{"compound": "a bilayer of α-In2Se3 (fourfold side down) on α-In2Se3 (fourfold side up) midway between AcBbA BcCaB and AcBbA CaAbC stacking", "system": "at +4% biaxial strain, sites lettered from the bottom, anions in capitals", "method": "LDA", "remark": "not checked against measurements", "E − E(AcBbA BcCaB) [meV per unit cell]": 31.40, "interlayer distance between facing atomic planes [angstrom]": 2.960}
{"compound": "bilayer of α-In2Se3-type Ga2Se3 (fourfold side down) on α-In2Se3-type Ga2Se3 (fourfold side up) midway between AcBbA BcCaB and AcBbA CaAbC stacking", "system": "anion positions in capital letters, lowest atomic plane first", "method": "LDA", "remark": "not checked against measurements", "E − E(AcBbA BcCaB) [meV per unit cell]": 15.71, "interlayer distance between facing atomic planes [angstrom]": 3.237}
{"compound": "bilayer of α-In2Se3-type Ga2S3 (fourfold side down) on α-In2Se3-type Ga2S3 (fourfold side up) midway between AcBbA BcCaB and AcBbA CaAbC stacking", "system": "anion positions in capital letters, lowest atomic plane first", "method": "HSE06-D3(BJ) on r2SCAN+rVV10 geometries", "remark": "not checked against measurements; sensitive to the layer spacing, which this method didn't relax", "E − E(AcBbA BcCaB) [meV per unit cell]": 20.15}